With DFT-LDA, we obtain for tetragonal In4MnPd5 (space group P4/mmm) (remark: not the ground state; doubtful: it includes the strain energy of another functional's geometry) a formation enthalpy of -0.39 eV atom⁻¹.
Calculations on tetragonal NbO6Pb2Ta (space group P4/mmm) with MACE-MPA-0 (machine-learned potential) yield a mean atomic volume of 13.9 Å³ per atom.
With DFT (r2SCAN), we obtain for monoclinic Co2Ir3W (space group C2/m) a magnetization M of 0.58 μB/atom.
With SOGGA, we obtain for tetragonal La2Ni3Sb4Zn (space group P-4m2) a mean atomic volume of 20.1 Å³ per atom.
Calculations on monoclinic silicon(IV) oxide (SiO2) (space group Cc) (biaxial ε_∥ = +0.75%, (001) plane) with r²SCAN0 yield a theoretical band-gap energy of 8.46 eV. As measured, unstrained SiO2 (phase not stated) has a band gap of 9.0 eV (indirect).
With SevenNet-l3i5 (machine-learned potential), we obtain for orthorhombic BiCu3O6 (space group Cmmm) a formation enthalpy of -0.64 eV atom⁻¹.
With HSE12s, we obtain for FeB-type TiSi (space group Pnma) (+6.75% shear strain between [001] and [010]) an electronic DOS in a window of about ±0.2 eV centered on the Fermi energy of 0.216 states/eV per atom.
With rigid-ion Morse (force field), we obtain for cubic Mg6O8Ti (space group Fm-3m) a Hill-averaged shear modulus G_H of 82.26 GPa, an isotropic Young's modulus in the Voigt–Reuss–Hill (VRH) scheme of 206.5 GPa, a stiffness matrix element C11 of 229.0 GPa, a stiffness matrix element C12 of 96.32 GPa, a stiffness matrix element C44 of 95.00 GPa and a polycrystalline Poisson's ratio ν (Hill average) of 0.255.
Calculations on trigonal MoPd3Si5 (space group P3m1) with DFT (r2SCAN) yield a mean atomic volume of 16.2 Å³ per atom.
Calculations on monoclinic As2SSe2 (space group C2/m) (P = 1 GPa) with LDA+SOC yield a theoretical band-gap energy of 0.48 eV. In experiments on As2SSe2 (amorphous) at ambient pressure, the optical gap is 1.62 eV (298 K, glass; edge at 15% transmission, 0.178 cm thick (absorption about 8 cm-1), optical transmission).
Calculations on In3P2Sb (space group P31m) with r²SCAN-L (remark: doubtful: it includes the strain energy of another functional's geometry) yield a formation enthalpy of -0.25 eV atom⁻¹.
With DFT (r2SCAN), we obtain for hexagonal GaMnNb (space group P63/mmc) (remark: doubtful; without LO-TO splitting) a highest Γ-point phonon frequency of 257 1/cm.
Calculations on orthorhombic B5N4Sb (space group Imm2) (cell parameters taken from B5N4As) with TPSS yield an electronic DOS in a window of about ±0.2 eV centered on the Fermi energy of 0.105 states/eV per atom.
With optB88-vdW, we obtain for cubic Ag3Co (space group Pm-3m) (remark: doubtful) an average Fermi velocity of 1.884 10⁵ m/s and a degree of spin polarisation around E_F of -77.91 %.
With DFT (PBEsol), we obtain for tetragonal BeGe2P4Sn (space group I-4) a formation enthalpy of 0.02 eV atom⁻¹.
Calculations on rhombohedral AlInS2 (space group R3m) with PET-OMAD-S (machine-learned potential) (remark: without LO-TO splitting) yield a highest Γ-point phonon frequency of 395 1/cm.